## YInO3 (Pm)
SevenNet-0 (machine-learned potential) results
remark: doubtful: the cell and its end members may not have kept one structure
energy of mixing from Y2O3 and In2O3 in the P21/m structure: 13.89 meV/atom